Formula & Symmetry & Case & Method & Result \\
\hline
orthorhombic La3Mg7In4 & Immm, No. 71 & (012) slab & r2SCAN+rVV10 & vacuum work function 3.51 eV \\
tetragonal RbCu4Se3 & P4/mmm, No. 123 & - & r2SCAN+rVV10, from the optical spectrum & plasma frequency of the Drude term 2.25 eV \\
orthorhombic Cs2SnTe4 & Pnma, No. 62 & - & HSE06+D3 & volume 39.0 Å³/atom \\
trigonal Y2ScN3 & P-3m1, No. 164 & - & Boltzmann equation in r2SCAN & r2SCAN BTE coherent share of κ_lat at room temperature 4.04 %; κL,max/κL,min (r2SCAN, 300 K) 1.08; lowest directional κL at room temperature (r2SCAN) 11.2 W/m·K; mode-averaged phonon linewidth normalized by frequency at room temperature with the r2SCAN meta-GGA 2.1 %; direction-averaged lattice contribution to the thermal conductivity at room temperature from Boltzmann transport theory at the r2SCAN level 11.80 W/m·K \\
perovskite LaWN3 & - & - & r2SCAN's bands fitted to HSE06's (with spin-orbit coupling) & Eg used (HSE06+SOC) 1.91 eV \\
YInTe3 & R3m & - & r2SCAN+rVV10 & net magnetic moment μ 0.00 μB/atom \\
CaCu5-type SrCu5 & P6/mmm, No. 191 & (20-21) slab & r2SCAN+rVV10 & vacuum work function 3.32 eV \\
orthorhombic CdAlAsSe & Pmm2, No. 25 & - & HSE06, on the structure from r2SCAN+rVV10, of the electrons alone, at long wavelengths & HSE06-calculated refractive-index anisotropy Δn 0.088; refractive index from the HSE06 hybrid functional 2.702 \\